{"formula": "O diffusion along the Σ5 (310)[001] symmetric tilt grain boundary in fcc Cu", "xc": "RPBE", "remark": "the same calculation in r2SCAN missed its lab check", "E_a along [001], with any defect formation energy included [eV]": 0.27, "E_a along [13̄0], with any defect formation energy included [eV]": 0.60, "activation energy in the easiest direction minus the bulk value [eV]": -0.20, "activation energy in the easiest direction minus the bulk value, plus the segregation energy [eV]": -1.08}
{"formula": "O diffusion along the Σ9 (114)[1-10] symmetric tilt grain boundary in bcc Mo", "xc": "RPBE", "remark": "the same calculation in r2SCAN missed its lab check", "E_a along [11̄0], with any defect formation energy included [eV]": 0.80, "E_a along [221̄], with any defect formation energy included [eV]": 2.18}
{"formula": "gallium volume diffusion in crystalline fcc aluminum", "xc": "r2SCAN", "remark": "this method missed its lab check", "overall diffusion activation energy (migration plus any defect formation) [eV]": 1.42}